Calculated properties

Task: estimate the r2SCAN+rVV10 result for Y₃InO₆ (No. 148).
Answer: magnetization M 0.00 μB/atom

Q: What does HSE give for CsHoZnTe₃ (No. 63) (remark: 4f moments left out)?
A: The magnetization M is 0.00 μB/atom.